Q: What does GAM give for Sr3Sb2P (P-62m)?
A: The volume is 36 A^3/atom.

Q: What does PET-OMAD-S (machine-learned potential) give for LaBi (P4/mmm, #123) (at 6 GPa)?
A: The volume is 28 A^3/atom.